DFT results

crystal, symmetry, functional, remark, result
NiSr₂N₂, I4/mmm, r²SCAN+rVV10, the magnetic order is undecided, largest atomic moment 1.06 μB; magnetisation 0.00 T
Ni₄MgS₅, P6̄m2, r²SCAN+rVV10, -, largest atomic moment 1.33 μB; magnetisation 0.00 T
C15 Co₂Nb, -, r2SCAN, -, largest atomic moment 1.60 μB; magnetisation 1.00 T; size of the spin polarisation at Fermi level 4 %; lead of parallel spins over the best other order 67 meV per magnetic atom
ZnPd₂Ni, Fm3̄m, r2SCAN, -, largest atomic moment 0.88 μB; magnetisation 0.00 T; size of the spin polarisation at Fermi level 0.00 %; lead of parallel spins over the best other order -5 meV per magnetic atom
Fe9Ni2Ir5, P4/mmm, r2SCAN, -, largest atomic moment 3.27 μB; magnetisation 1.93 T; size of the spin polarisation at Fermi level 74 %; lead of parallel spins over the best other order 21 meV per magnetic atom
Cr₂Ge, I4/mmm, r2SCAN, -, largest atomic moment 2.50 μB; magnetisation 0.00 T; lead of parallel spins over the best other order -208 meV per magnetic atom
Be₃Ni₈Mn₂Th₄Si₃As₄N₄, I4/mmm, r2SCAN, -, largest atomic moment 3.81 μB; magnetisation 0.00 T; size of the spin polarisation at Fermi level 0.00 %; lead of parallel spins over the best other order -514 meV per magnetic atom
PtNi₂O₄, Cmmm, HSE06, -, largest atomic moment 1.71 μB; magnetisation 0.00 T; lead of parallel spins over the best other order -79 meV per magnetic atom
CrGa₂O₅, C2/m, r²SCAN+U+rVV10, the magnetic order is undecided, largest atomic moment 1.95 μB; magnetisation 0.29 T; size of the spin polarisation at Fermi level 100 %; lead of parallel spins over the best other order 0.0 meV per magnetic atom
LaCo2, I41/amd, r2SCAN, -, largest atomic moment 1.61 μB; magnetisation 0.47 T; size of the spin polarisation at Fermi level 35 %; lead of parallel spins over the best other order 39 meV per magnetic atom
Ga₂Fe₂Te₅, P4, r²SCAN+rVV10, -, largest atomic moment 3.29 μB; magnetisation 0.00 T; lead of parallel spins over the best other order -30 meV per magnetic atom
MnNbSi, Pnma, r2SCAN, -, largest atomic moment 2.39 μB; magnetisation 0.58 T; size of the spin polarisation at Fermi level 27 %; lead of parallel spins over the best other order 41 meV per magnetic atom
Ti₂GeO₂, P1, r2SCAN, the magnetic order is undecided, largest atomic moment 0.59 μB; magnetisation 0.01 T; size of the spin polarisation at Fermi level 5 %; lead of parallel spins over the best other order 0.0 meV per magnetic atom
Sc₂MnBaS₅, Pnma, r2SCAN, -, largest atomic moment 4.02 μB; magnetisation 0.00 T; lead of parallel spins over the best other order -77 meV per magnetic atom
L12 PdFe₃, -, r2SCAN, -, largest atomic moment 3.09 μB; magnetisation 2.06 T; size of the spin polarisation at Fermi level 70 %; lead of parallel spins over the best other order 126 meV per magnetic atom
CoLiSi, Pnma, r2SCAN, -, largest atomic moment 0.82 μB; magnetisation 0.00 T; size of the spin polarisation at Fermi level 0.00 %; lead of parallel spins over the best other order -15 meV per magnetic atom
CrNbRuSe6, P1, r²SCAN+rVV10, the magnetic order is undecided, largest atomic moment 2.69 μB; magnetisation 0.00 T; size of the spin polarisation at Fermi level 0.00 %; lead of parallel spins over the best other order -2 meV per magnetic atom
EuPtTiTe5, P21/m, r2SCAN, the magnetic order is undecided, largest atomic moment 6.86 μB; magnetisation 0.34 T; size of the spin polarisation at Fermi level 45 %; lead of parallel spins over the best other order 0.0 meV per magnetic atom
Hf3ZrCrFeAl6, P3m1, r2SCAN, -, largest atomic moment 2.89 μB; magnetisation 0.06 T; size of the spin polarisation at Fermi level 38 %; lead of parallel spins over the best other order -71 meV per magnetic atom
KMn₃Fe₂O₁₁H₃, Cmc2₁, r²SCAN+U, -, largest atomic moment 3.98 μB; magnetisation 0.00 T; lead of parallel spins over the best other order -38 meV per magnetic atom
FeY₂S₄, Fd3̄m, r²SCAN+rVV10, -, largest atomic moment 3.39 μB; magnetisation 0.00 T
CuV, P2₁/m, r2SCAN, -, largest atomic moment 1.33 μB; magnetisation 0.00 T; size of the spin polarisation at Fermi level 0.00 %
WRuO₅, Cc, r²SCAN+rVV10, -, largest atomic moment 0.95 μB; magnetisation 0.00 T; size of the spin polarisation at Fermi level 0.00 %
NiPdCl4, P2/m, r²SCAN+U, -, largest atomic moment 1.68 μB; magnetisation 0.00 T; lead of parallel spins over the best other order -2 meV per magnetic atom